1. aqueous complexation reaction [Mn(H₂O)₆]³⁺ + SO₄²⁻ = [Mn(SO₄)(H₂O)₅]⁺ + H₂O, ligand, in any protonation state: sulfate: ωB97M-V/SMD//B3LYP-D4 with no outer waters (remark: this method missed its lab check; the method's mean absolute error on like measurements is 9.3 log units) log10 of the binding constant at 25 °C 22.5, standard Gibbs energy of reaction at 25 °C -128.3 kJ/mol
2. Ti₂N (P4₂/mnm), chlorine hopping between interstitial positions, at rest Cl takes a site of N and pushes that atom out: PBEsol on rescaled r²SCAN geometries (remark: not checked against measurements; the lowest interstitial has a host atom off its site, which may take a high barrier to reach; in the undisturbed crystal it would dissolve less, bind to vacancies more strongly and perhaps move faster; reaching this path from the most stable site may cost more) migration barrier for diffusion along [001] (without zero-point energy) 0.35 eV, migration barrier for diffusion along [001] (with zero-point energy from r2SCAN) 0.33 eV